Sn2TlRbO3 in P213 | r2SCAN | E_f: -1.32 eV per atom
Hf8HgGa2C4Bi4 in Pmm2 | r2SCAN+rVV10 | E_f: -0.68 eV per atom
ζ-vanadium(V) oxide in C2/m | r2SCANh | E_f: -2.45 eV per atom [expt.: V2O5 (Pmmn): formation enthalpy = -1559 kJ/mol, or -2.309 eV/atom (298 K)]
Co2NbScSi2 in Pmn21 | r2SCAN | E_f: -0.69 eV per atom
HfMnLi2O4 in P41 | r2SCAN+U | E_f: -2.75 eV per atom
TiBe2N2 in P63/mmc | r2SCAN | E_f: -1.30 eV per atom
tricalcium silicate (Ca3SiO5) in P4/nmm | r2SCAN | E_f: -3.28 eV per atom [expt.: Ca3SiO5 (phase not stated): formation enthalpy = -3.3732 eV/atom (single crystal, 298 K)]
lithium magnesium nitride (LiMgN) in Pnma | r2SCAN | E_f: -0.78 eV per atom
HfZrRu2 in Fm-3m | r2SCAN | E_f: -0.79 eV per atom
Sn5In2Ru8Ta3Rb2 in P4/mmm | r2SCAN+rVV10 | E_f: -0.31 eV per atom
SnIn4Mg2Na8GeTeSe4S11 in P1 | r2SCAN | E_f: -1.07 eV per atom
AlCu3Lu2S6 in P31m | r2SCAN | E_f: -1.29 eV per atom
AlYN2 in Fdd2 | r2SCAN | E_f: -1.54 eV per atom
Ti4AlGe2AsO16 in Pmma | r2SCAN+rVV10 | E_f: -2.71 eV per atom
Fe3Ga2Te2 in C2/m | r2SCAN | E_f: 0.01 eV per atom
Nb10Si6P in P-31m, spin-restricted | r2SCAN | E_f: -0.75 eV per atom
V2PrK2RbO8 in P-3m1 | r2SCAN | E_f: -2.76 eV per atom
Ti12Al4C9 in C2/m | r2SCAN | E_f: -0.84 eV per atom
Ru2Sr2NaSi2 in I4/mmm | r2SCAN | E_f: -0.56 eV per atom
CoSbTe in Pmn21 | r2SCAN | E_f: -0.18 eV per atom
GaReSi in P4/nmm | r2SCAN | E_f: -0.33 eV per atom
RhRu7Si8 in Pm-3m | r2SCAN | E_f: -0.62 eV per atom
CaMg7WO4(SO4)7 in P1 | r2SCAN0 | E_f: -2.23 eV per atom
ordered In0.5Ga0.5As in Pca21 | r2SCAN+rVV10 | E_f: -0.39 eV per atom